Computed values

At the TPSS level, RuIrNiSi6 (space group I4mm) shows a N(E) within ~0.2 eV of EF of 0.410 states/eV per atom.
According to AM05, Ti3Co2Ni2Si5 (space group Pmm2) has a N(E) within ~0.4 eV of EF of 0.400 states/eV per atom.